First-principles data

Compound & Symmetry & Case & Theory & Remark & Result & lab value \\
\hline
Ca2MgTl4Al2 & C2/m & - & DFT-LDA & - & calculated electronic band gap 0.00 eV & - \\
Cd4S3Te & Cm & (010) surface, 10.6 Å film & vdW-DF3-opt1 & - & IP 5.83 eV & - \\
Ag3PSe4 & Pmn21 & Pt substituting for Ag (site 2 of 2), 1 in 12 & DFT (PBEsol) & - & calculated energy of the lowest unoccupied state relative to the highest occupied state 0.000 eV & - \\
BaSrZnP₂(100) surface & No. 36 & 4.2 Å film & HSE06 hybrid DFT & - & conduction band minimum below the vacuum level 1.30 eV & - \\
CoTeMoO₆ & No. 18 & - & HISS & not the ground state; doubtful & electron effective mass 1.36 mₑ & - \\
MnPdTe₄ & - & thin (010)-oriented layer, about 8 Å thick ({11-20} on the underlying hexagonal axes) & HSE06 hybrid DFT & - & net magnetic moment μ 0.58 μB per atom & - \\
Y₂ScRh₃(101) surface & No. 123 & 9.4 Å film & r2SCAN meta-GGA & - & mean nearest-neighbour (NN) spacing 2.709 angstrom; film thickness (nucleus to nucleus) 8.159 angstrom; minimum interatomic distance 2.563 angstrom & - \\
Hf6In2S & Fm-3m & Zn substituting for In, 1 in 8 & AM05 & doubtful: it includes the strain energy of another functional's geometry & substitutional energy 0.99 eV & - \\
Al₆C₃N₂ & No. 166 & point defect F_{N}, 1 in 8 & HSE06 hybrid DFT & - & calculated largest energy gap near the Fermi level 0.776 eV; calculated energy of the lowest unoccupied state relative to the highest occupied state 0.776 eV & - \\
Sr₃Ca₃HfO₈ & No. 12 & - & MACE-MPA-0 (machine-learned potential) & - & enthalpy of formation -3.14 eV per atom & - \\
Ta₂Co₂AlSb(110) surface & No. 122 & 8.2 Å film & DFT (PBEsol) & - & specific surface energy 2.53 J/m² & - \\
Sr₂AuAg₃Al₄ & No. 115 & point defect Ag_{Al}× (site 2 of 3), 30-atom cell, from the pure elements & HSE06 hybrid DFT & doubtful: it includes the strain energy of another functional's geometry & formation energy 0.39 eV & - \\
ζ′-Au₅Sn & - & point defect In_{Sn}, 1 in 4 & r2SCAN+rVV10 & - & density of electronic states g(E) within roughly 0.4 eV on either side of the Fermi level 0.269 states/eV per atom & - \\
Hf₄MoGe₃ & No. 140 & - & HSE06 hybrid DFT & - & density of electronic states g(E) within roughly 0.4 eV on either side of the Fermi level 0.357 states/eV per atom & - \\
Y₂BiO₂ & No. 139 & - & TM & - & density of electronic states g(E) within roughly 0.4 eV on either side of the Fermi level 0.121 states/eV per atom & - \\
Ge₅Si(101̄1) surface & No. 189 & 8.8 Å film, hydrogen-capped & HSEsol & - & conduction band minimum below the vacuum level 3.08 eV & - \\
Hf₃ZrCN₂ & No. 160 & - & DFT-LDA & - & density of electronic states g(E) within roughly 0.2 eV on either side of the Fermi level 0.561 states/eV per atom & - \\
CaAl₂O₄ & No. 11 & point defect K_{Ca}, 1 in 4 & HSE06 hybrid DFT & - & calculated energy of the lowest unoccupied state relative to the highest occupied state 0.000 eV; total spin magnetic moment of the cell 1 μB; largest local magnetic moment (spin contribution) 0.138 μB & - \\
ordered In₀.₇₅Ga₀.₂₅Te₀.₂₅Se₀.₇₅ & No. 160 & point defect Si_{Ga}, 1 in 4 & optPBE-vdW & doubtful & total spin magnetic moment of the cell 0.357 μB; largest local magnetic moment (spin contribution) 0.025 μB & - \\
Zr2InAl & I-4m2 & (100) surface, 4.1 Å film & PET-OMat-S (machine-learned potential) & - & specific surface energy 1.41 J/m² & - \\
Gd₃YO₆ & No. 148 & point defect Ti_{Y} (site 2 of 2), 1 in 4 & DFT (PBEsol) & - & substitutional energy 2.23 eV & - \\
LaZnGa₃ & No. 11 & - & PET-OMat-S (machine-learned potential) & - & enthalpy of formation -0.44 eV per atom & - \\
CrPt₅(101) surface & No. 123 & 10.6 Å film & DFT (PBEsol) & doubtful & vacuum work function 5.28 eV & - \\
Cu₂ZnSiS₃Se(010) surface & No. 8 & 11.1 Å film & r2SCAN+D3(BJ) & doubtful: it includes the strain energy of another functional's geometry & specific surface energy 0.80 J/m² & - \\
ordered Ba₁.₅Sr₀.₅Sb₂O₇ & No. 38 & - & r2SCAN meta-GGA & - & enthalpy of formation -2.22 eV per atom & - \\
MgPt2Zn2Ga2 & R-3m & (11-20) surface, 8.6 Å film & DFT (PBEsol) & - & specific surface energy 1.19 J/m² & - \\
NaCl-type KI & - & - & PET-OMAD-S (machine-learned potential) & - & polycrystalline longitudinal sound velocity 2.463 km s⁻¹; polycrystalline transverse sound velocity 1.300 km s⁻¹; θD from the mean sound velocity 123.5 K & longitudinal speed of sound = 2.496 km/s (NaCl structure, polycrystal, derived from elastic constants and density, VRH average), transverse speed of sound = 1.382 km/s (rock salt, single crystal, 295 K, Hill average of single-crystal constants, ultrasonic pulse), Debye temperature = 131 K (calorimetric, limit T to 0 K) \\
BaPtGa₃(100) surface & No. 107 & 13.4 Å film & r2SCAN meta-GGA & - & vacuum work function 3.47 eV & - \\
ordered Ga₀.₂₅Al₀.₇₅As₀.₇₅Sb₀.₂₅(112̄0) surface & No. 156 & 4.1 Å film & DFT-LDA & - & calculated electronic band gap 1.79 eV & - \\
TiCu₂ & No. 227 & point defect Co_{Cu}, 1 in 16 & PBEsol+DMFT & - & maximum dynamically screened moment of a d shell in the paramagnetic state 0.889 μB; instantaneous d-shell moment (maximum over sites) 1.827 μB & - \\
PdZn5 & Cmmm & (010) surface, 17.3 Å film & r2SCAN meta-GGA & - & density of electronic states g(E) within roughly 0.2 eV on either side of the Fermi level 0.271 states/eV per atom & - \\
HfSe₂ & No. 166 & 2D sheet, 2 layers & rVV10 & - & conduction band minimum below the vacuum level 5.15 eV & - \\